amorphous InGaZnO4 of low density (4.75 g/cm³), O atom (bonded to 2 Ga and 1 Zn; 2.67 Å from the defect) at interstitial H (charge -1; as a hydroxyl; nearest metals Ga at 2.3 Å, Zn at 2.5 Å, Ga at 2.7 Å, Ga at 2.8 Å and Zn at 3.0 Å) by DFT (r2SCAN) (remark: such values missed their lab check; a learned potential made the glass; it may ionize in a larger cell; metals trap two of the electrons, and in HSE06 such forms are almost never as stable as charge +1; includes a lasting rearrangement of the glass) → C_Q (e²qQ/h) of ¹⁷O 4.94 MHz, electric field gradient asymmetry parameter 0.69